crystal	space group	method	result
TiFeGe	P-62m	r2SCAN + SOC	orbital contribution to the Ti magnetic moment with spins oriented along the a axis -0.009 μB; orbital contribution to the Fe magnetic moment with spins oriented along the a axis 0.052 μB; Fe orbital moment for magnetization along [120] 0.048 μB
FrRhF6	R-3, #148	r2SCAN + SOC	orbital contribution to the Rh magnetic moment with spins oriented along the c axis -0.007 μB; orbital contribution to the F magnetic moment with spins oriented along the a axis 0.014 μB
YMnNi2	R-3m, #166	r2SCAN + SOC	mL(Mn) with the spin axis along [−0.12 −0.25 1] 0.019 μB; mL(Ni) with the spin axis along [−0.12 −0.25 1] 0.004 μB; orbital contribution to the Mn magnetic moment with spins oriented along the a axis 0.010 μB
Mn2Pd8As	P4/mmm, #123	r2SCAN + SOC	orbital contribution to the Mn magnetic moment with spins oriented along the c axis 0.014 μB; orbital contribution to the Mn magnetic moment with spins oriented along the a axis 0.014 μB
NaCa2VF8	Cmmm, #65	r2SCAN + SOC	orbital magnetic moment of vanadium with spins along the b axis -0.040 μB
V7Ni6	R-3m	r2SCAN + SOC	orbital contribution to the Ni magnetic moment with spins oriented along the c axis 0.011 μB
MnIr3Al4	Pmmm, #47	r2SCAN + SOC	orbital contribution to the Mn magnetic moment with spins oriented along the c axis 0.028 μB; orbital contribution to the Mn magnetic moment with spins oriented along the a axis 0.018 μB
Mg2TiFeRh4	P4/mmm, #123	r2SCAN + SOC	orbital contribution to the Fe magnetic moment with spins oriented along the c axis 0.059 μB; orbital contribution to the Rh magnetic moment with spins oriented along the c axis 0.023 μB; orbital contribution to the Fe magnetic moment with spins oriented along the a axis 0.060 μB; orbital contribution to the Rh magnetic moment with spins oriented along the a axis 0.022 μB
Fe2Ni2Cu	C2/m, #12	r2SCAN + SOC	Fe orbital moment for magnetization along [103] 0.060 μB; Ni orbital moment for magnetization along [103] 0.060 μB; Cu orbital moment for magnetization along [103] 0.004 μB; orbital magnetic moment of iron with spins along the b axis 0.052 μB
HfVGa	Imma, #74	r2SCAN + SOC	orbital magnetic moment of hafnium with spins along the b axis -0.029 μB; orbital contribution to the Hf magnetic moment with spins oriented along the a axis -0.015 μB; orbital contribution to the V magnetic moment with spins oriented along the a axis -0.086 μB
NbMn4P2	P42/mnm, #136	r2SCAN + SOC	orbital contribution to the Mn magnetic moment with spins oriented along the c axis 0.023 μB; orbital contribution to the Mn magnetic moment with spins oriented along the a axis 0.019 μB
KNaMoBr6	P-31c, #163	r2SCAN + SOC	orbital contribution to the Mo magnetic moment with spins oriented along the c axis -0.004 μB
VCo2Zn	P4/mmm, #123	r2SCAN + SOC	orbital contribution to the Co magnetic moment with spins oriented along the c axis 0.049 μB
Li2MnSnO4	I-4m2, #119	r2SCAN + SOC	orbital contribution to the Mn magnetic moment with spins oriented along the c axis 0.003 μB; Mn orbital moment for magnetization along [110] 0.002 μB
Ba3SrRu2O9	P-3m1	r2SCAN + SOC	orbital contribution to the Ru magnetic moment with spins oriented along the c axis -0.016 μB; orbital contribution to the Ru magnetic moment with spins oriented along the a axis -0.012 μB
FeCo2	P4/mmm	r2SCAN + SOC	orbital contribution to the Fe magnetic moment with spins oriented along the c axis 0.053 μB; orbital contribution to the Fe magnetic moment with spins oriented along the a axis 0.054 μB
MnFe6Co5	Cmmm, #65	r2SCAN + SOC	orbital contribution to the Mn magnetic moment with spins oriented along the c axis 0.016 μB; orbital contribution to the Mn magnetic moment with spins oriented along the a axis 0.016 μB
Ni2Pd	I4/mmm, #139	r2SCAN + SOC	orbital contribution to the Pd magnetic moment with spins oriented along the c axis 0.026 μB
YCo2Ga	Pmma, #51	r2SCAN + SOC	orbital magnetic moment of yttrium with spins along the b axis -0.018 μB; orbital magnetic moment of gallium with spins along the b axis 0.000 μB; orbital contribution to the Y magnetic moment with spins oriented along the a axis -0.007 μB; orbital contribution to the Ga magnetic moment with spins oriented along the a axis -0.004 μB
Nb2CrFe	Fm-3m, #225	r2SCAN + SOC	orbital contribution to the Fe magnetic moment with spins oriented along the c axis 0.028 μB; orbital contribution to the Fe magnetic moment with spins oriented along the a axis 0.026 μB
VCr3Al	Cm, #8	r2SCAN + SOC	mL(V) with the spin axis along [0.11 0 1] -0.021 μB
VCrAlC	P-3m1	r2SCAN + SOC	mL(Cr) with the spin axis along [0.50 1 0.31] -0.006 μB; mL(Cr) with the spin axis along [0.50 1 −0.12] 0.006 μB
Ca2CrNbO6	P21/c, #14	r2SCAN + SOC	orbital contribution to the Cr magnetic moment with spins oriented along the a axis -0.025 μB
Mg3HfFe8	R3m, #160	r2SCAN + SOC	orbital contribution to the Hf magnetic moment with spins oriented along the c axis -0.053 μB; orbital contribution to the Hf magnetic moment with spins oriented along the a axis -0.057 μB